Simulation summary

r²SCAN gives Sr2AgZn2 in C2/m an elastic constant (C44) of 15.4 GPa, an elastic constant (C55) of 14.6 GPa, an elastic constant (C66) of 15.1 GPa, an elastic constant (C15) of -5.7 GPa, an elastic constant (C25) of -3.0 GPa and an elastic constant (C35) of -6.8 GPa.
r²SCAN gives MgNdSi2 in I41/amd, #141 a shear modulus of 57.1 GPa, a Young's modulus of 138 GPa, a Poisson ratio of 0.21, a density of 4.48 g/cm³, a hydrostatic bulk modulus of 77.9 GPa and a universal anisotropy index of 0.07.
r²SCAN shifted to the HSE06 gap predicts that PuRb3Cs2O6 in C2/m, #12 has a refractive index at 589 nm (at 26° from a) of 1.94, a refractive index at 589 nm (along b) of 1.95 and a refractive index at 589 nm (at 48° from c) of 1.95.
r²SCAN+rVV10 predicts that C11H8N2S in P21, #4 has a hole mass (at 5° from [101]) of 4.0 m_e, a hole mass (along b) of 6.5 m_e and a hole mass (at 21° from [10−1]) of 14 m_e.